Computed values

Q: What does hybrid DFT (HSE06) give for a pair made of a tungsten-for-hafnium substitution and an yttrium-for-hafnium substitution (WHf–YHf) in m-HfO₂ (charge -1, spin 1, about C1 symmetry, nucleus: Hf with 7 O at 2.05 to 2.25 Å, 3.41 Å from the atom with the most spin) (remark: hardly checked against measurements for such a metal; the isotropic part lacks core polarization)?
A: The isotropic ¹⁷⁷Hf hyperfine coupling a is 7.63 MHz and the axial ¹⁷⁷Hf hyperfine coupling b (A∥ = a + 2b) is -0.23 MHz.